First-principles data

crystal, space group, system, functional, remark, result
NiMnF₆, R-3, "(11-20) face, 4.9 Å thin film", LDA+U, doubtful: it includes the strain energy of another functional's geometry, γ_surf 1.16 J m⁻²
Li₂Na₃SbO₅, Cm, -, r2SCAN, doubtful, hole effective mass (harmonic mean over directions) 4.134 m_e
AgAuF₆, P312, "S_F, 1 out of 18", RS-DDH, -, calculated widest band gap in the vicinity of the Fermi level 2.210 eV; calculated highest occupied to lowest unoccupied eigenvalue gap 2.210 eV; total spin magnetic moment of the cell 1 Bohr magnetons; maximum local spin moment 0.590 Bohr magnetons
NbTiSi, P31m, "Mg_Ti, 1 out of 9", PBEsol, -, energy of substitution 0.96 eV
ordered In₀.₂₅Ga₀.₇₅Sb, Pm, "Si_Ga (site 2 of 3), 1 out of 12", r2SCAN, doubtful, energy of substitution 1.36 eV
Sb2SSeTe, -, sheet, PBEsol, doubtful, VBM depth below vacuum 5.45 eV
Si₂AsNO, P2₁, -, SevenNet-0 (machine-learned potential), -, polycrystalline shear modulus in the Voigt-Reuss-Hill approximation 26.82 GPa; Young's modulus E in the Hill approximation 67.86 GPa; maximum phonon frequency at Γ (simulation cell) 742.4 cm-1; νH 0.265; longitudinal wave velocity of the polycrystalline aggregate 4.969 km s⁻¹; polycrystalline transverse sound velocity 2.809 km s⁻¹
TaMgN₂, I4₁/amd, "(101) face, 11.5 Å thin film", r2SCAN, -, WF 2.88 eV
Zn₃Au₂Y₃, Cmcm, "(010) face, 10.3 Å thin film", HSE12, doubtful: it includes the strain energy of another functional's geometry, γ_surf 0.98 J m⁻²
PtAuGa2, -, "(110) film, about 9 Å thick (on the ordered crystal's own axes), with In for the outermost Ga", PBEsol, -, mean distance to the closest neighbouring atom 2.552 angstrom; vertical distance between the top and bottom atoms 8.752 angstrom; substituent–host nearest-neighbor distance in the film 2.697 angstrom
KLaO2, P63/mmc, -, r2SCAN, -, cell length a 3.706 angstrom; cell length c 12.55 angstrom
SnHf₂GeO₈, Pmmm, "N_O (next to 1 Hf and 2 Sn), 1 out of 24", r2SCAN, -, "cell length a 3.131 angstrom; lattice constant b 6.654 angstrom; cell length c 6.788 angstrom; ⟨dNN⟩ (dopant site, 3-fold coordination) 2.095 angstrom; relative variation of the volume per atom 0.792 %"